Computed values

optB88-vdW run on Y4SbAsS3 in P-6m2, hexagonal finished: highest zone-centre vibration of the computed cell = 350.5 cm⁻¹, energy of mixing from Y4As2S3 and Y4Sb2S3 in the P-6m2 structure = 19.64 meV/atom
SevenNet-0 (machine-learned potential) run on VCl3, sheet finished: highest zone-centre vibration of the computed cell = 298.0 cm⁻¹
PET-OMat-S (machine-learned potential) run on SrAl3Ga in I-4m2, tetragonal finished: highest zone-centre vibration of the computed cell = 344.3 cm⁻¹, energy of mixing from SrAl4 and SrGa4 in the I4/mmm structure = 7.902 meV/atom
MACE-MPA-0 (machine-learned potential) run on CoNi4Si5 in Cmmm, orthorhombic finished: highest zone-centre vibration of the computed cell = 323.6 cm⁻¹
PBEsol run on ZnCdTeSe in Pmm2, orthorhombic finished: highest zone-centre vibration of the computed cell = 208.8 cm⁻¹, energy of mixing from Cd2TeSe and Zn2TeSe in the P-4m2 structure = 7.454 meV/atom
r2SCAN run on MoSeTe, two-dimensional crystal finished: highest zone-centre vibration of the computed cell = 324.1 cm⁻¹
PET-MAD-S 1.6 (machine-learned potential) run on Al2PSb in Cm finished: highest zone-centre vibration of the computed cell = 409.8 cm⁻¹
PET-OMAD-S (machine-learned potential) run on Al4SbP3 in P-43m finished: highest zone-centre vibration of the computed cell = 402.9 cm⁻¹, energy of mixing from AlSb and AlP in the F-43m structure = 49.99 meV/atom